Simulation summary

crystal, space group, case, method, remark, result
Heusler LiNi2Ge, -, "point defect Co_Ni, 1 in 16", DFT-HSE06, -, DOS within ~0.4 eV of E_F 0.450 states/eV per atom
Cs2MgPbAsP, #25, -, WC, -, DOS within ~0.4 eV of E_F 0.216 states/eV per atom
Co6PtNi2Al3, #2, "point defect Pd_Ni, 1 in 4", DFT-r2SCAN, -, DOS within ~0.4 eV of E_F 0.649 states/eV per atom; spin polarisation in the vicinity of the Fermi level -49.68 %; total magnetic moment per cell 22.29 μB; max. atomic spin moment m_s 1.887 μB
Sc2Mn2CoAl, #12, -, optB86b-vdW, -, DOS within ~0.4 eV of E_F 0.996 states/eV per atom; spin polarisation in the vicinity of the Fermi level -0.49 %; max. atomic spin moment m_s 0.772 μB
InAlAs2, #38, -, DFT-PBEsol, -, DOS within ~0.4 eV of E_F 0.329 states/eV per atom
YRhPt2, P4/mmm, "neutral Y-on-Pt antisite, 32-atom cell", HISS, -, DOS within ~0.4 eV of E_F 0.532 states/eV per atom
SiC, #8, -, r²SCAN+rVV10, -, DOS within ~0.4 eV of E_F 0.071 states/eV per atom
Ag5Cu, #123, -, r²SCAN+SOC, -, DOS within ~0.4 eV of E_F 0.263 states/eV per atom
Hf2Ge, #140, "point defect Ga_Ge, 1 in 8", AM05, -, DOS within ~0.4 eV of E_F 0.518 states/eV per atom
Ca4AuAg2In, #166, -, DFT-HSE06, -, DOS within ~0.4 eV of E_F 0.462 states/eV per atom
Pd8Si2S, P-1, -, vdW-DF2, -, DOS within ~0.4 eV of E_F 0.419 states/eV per atom
Rb2Sc2Bi2Se, #139, "neutral point defect O_i, 35-atom cell", MS-B86bl, -, DOS within ~0.4 eV of E_F 0.200 states/eV per atom
MgRhPtAl, #216, "point defect Cu_Rh, 1 in 8", DFT-r2SCAN, -, DOS within ~0.4 eV of E_F 0.372 states/eV per atom
FeCoNiB3, Cm, "Li substituting for Ni (site 2 of 2), 1 in 6", DFT-r2SCAN, -, DOS within ~0.4 eV of E_F 0.366 states/eV per atom
Zr2RuGa8, P4/mmm, -, TM, -, DOS within ~0.4 eV of E_F 0.379 states/eV per atom
AgAl7, #123, -, DFT-r2SCAN, doubtful, DOS within ~0.4 eV of E_F 0.341 states/eV per atom